Computed values

| Crystal | Case | Method | Remark | Result |
|---|---|---|---|---|
| zinc-blende GaP | complex of a substitutional Zn impurity at the Ga site and a substitutional Cd impurity at the Ga site, charge -1, spin 1/2, about Cs symmetry, nucleus: P with 4 Ga at 2.36 to 2.37 Å, 7.55 Å from the atom with the most spin | DD-PBE0 on HSE06 geometries | the isotropic part lacks core polarization | isotropic ³¹P hyperfine coupling a 10.5 MHz; axial ³¹P hyperfine coupling b (A∥ = a + 2b) 11.3 MHz |
| Zn(C2H5)2/Pt(111) adsorption system | - | rev-vdW-DF2 | this method missed its lab check; some starts fell apart, so it may be short-lived | adsorption energy (negative if bound) -1.57 eV; formation energy (against Zn(s), CH4(g) and H2(g)) 2.17 eV |
| gas-phase oxidative addition Rh(hfac)(CO)2 + HCl -> RhH(hfac)Cl(CO)2 (hfac = hexafluoroacetylacetonate) | hfac: hexafluoroacetylacetonate | ωB97X-D3(BJ) | - | Cl-H distance (broken bond, in the product) 2.70 Å; Cl-H Mayer bond order (broken bond, in the product) 0.02; Rh-Cl distance (new bond in the product) 2.30 Å; Rh-Cl Mayer bond order (new bond in the product) 0.90; Rh-H distance (new bond in the product) 1.52 Å; Rh-H Mayer bond order (new bond in the product) 0.90 |
| bare (101) surface of anatase TiO2 | ordered monolayer of the carboxylic acid C12H24O3 (R-COOH → RCOO* + H*, R = 11-hydroxyundecyl, H* on a surface anion), 5.17 molecules per nm², 2 per cell | rev-vdW-DF2 | this kind of calculation missed its lab check; such changes were mostly too negative | change in work function on coating (the step in the vacuum level, with no band bending) -0.11 eV |
| TaH3(cyclo[CCHCHCHCH])Cp adsorbed on N-terminated ε-TaN(10-11) | - | rev-vdW-DF2 | an adsorbate's ring lies on the surface, and has nearly left its metal | net Bader charge on the adsorbate -1.04 e; work function change on adsorption (one adsorbate per 1.96 nm²) -0.62 eV; highest harmonic wavenumber of the adsorbate 3164 cm-1 |
| 4H-SiC | complex of a F interstitial and a substitutional Al impurity at the Si site, on the hexagonal site of Si, net spin 1 μB at charge -1 and 0 μB at charge -2 | DFT (r2SCAN) | one charge is never the lowest (negative U); the pair isn't bound at some charges; the carrier changes its orbital on the way; from an extrapolated curve; such barriers missed their lab check, and real ones can be far lower | Marcus capture barrier (electron capture at charge -1) 0.34 eV; Marcus capture barrier (hole capture at charge -2) 0.00 eV |
| α-Al2O3 (0001) (hydroxylated, bridging OH: 15.3 nm⁻²) | intact adsorbed Zr(OMe)4, coverage 0.73 per nm² | r²SCAN on r²SCAN+rVV10 geometries | - | shift of the vacuum level by the adsorbate (relative to the adsorbate-free surface) 0.59 eV |
| otherwise bare GaAs(110) with its in-plane lattice constants changed by −1.5% | reaction H* + H* → H2(g) (recombinative desorption) at two bonded surface atoms (Ga-H and As-H), 1.31 nm² cell | transition-state theory on RPBE//r²SCAN+rVV10 | r2SCAN+rVV10 missed its lab check on barriers; a higher saddle may lie on the way | log10 of the rate constant of crossing the barrier in s⁻¹ (400 °C) 4.3; log10 of the rate constant of crossing the barrier in s⁻¹ (550 °C) 5.9; log10 of the rate constant of crossing the barrier in s⁻¹ (700 °C) 7.1 |